When a surface Ru atom (bonded to H and 9 Ru; 1.2 Å below the adsorbate-free surface's top heavy atom) beside the adsorbed product of the step SiMe3(NMe2) → SiMe3* + NMe2* on O(2×2)/Ru(0001) surface with hcp-site O at 1/4 ML coverage (coverage 0.99 × 10¹⁴ cm⁻²) is calculated with r2SCAN+rVV10 (remark: the product may have lower forms), the Ru–H bond length is 1.96 Å, the smallest bonded Ru–Ru distance is 2.54 Å and the longest Ru–Ru bond length is 2.73 Å.